DFT results

crystal; space group; functional; remark; E_mix (ref. Ti3Sn and Ti3Pb, both Cmcm) [meV atom⁻¹]
PbSnTi6; Amm2; SOGGA11; doubtful: it includes the strain energy of another functional's geometry; 0.482